First-principles data

Formula & System & Method & Remark & Partial charge of the reacting Ti atom at the transition state from Bader analysis [e] & Partial charge of the reacting N atom at the transition state from Bader analysis [e] & Partial charge of the reacting C atom at the transition state from Bader analysis [e] & Partial charge of the reacting H atom at the transition state from Bader analysis [e] \\
\hline
clean TiN (100) facet & reaction RuCp2 → C10H9Ru* + H* (by C-H scission, with the H going to the surface's N; RuCp2 = bis(cyclopentadienyl)ruthenium) at a full inhibitor layer of 3-hexyne (bound by hexyne → C6H9* + ½ H2; 2.8 per nm²), 1.78 nm² cell & r2SCAN+rVV10 & a spectator ligand has slipped on or left its metal; an unconfirmed saddle & 1.89 & -1.70 & -0.44 & 0.35 \\